DFT results

AMSET without the carriers' screening of phonons (r²SCAN's bands fitted to HSE06's, with spin-orbit coupling) gives TlScSe2 in P63/mmc (temperature: 900, bands: hse06, carriers: electrons, doping: 19) an AMSET thermopower at n = 10¹⁹ cm⁻³ and T = 900 K of -549 μV/K, an AMSET power factor at 900 K and optimal electron doping of 12.7 μW/(cm K²), a maximum n-type power factor along the best axis at 900 K (AMSET) of 18.2 μW/(cm K²), an n-type power factor anisotropy at 900 K (AMSET, best-axis peak over worst-axis value at the same doping) of 9.1 and a zT_max (n-type, 900 K, assumed κ_lat) of 0.75.
r²SCAN+rVV10 predicts that RbCaI3 in Pnma has a density of 4.12 g/cm3, an energy relative to the most stable decomposition products of -18 meV per atom and a cohesive energy of 3.30 eV per atom.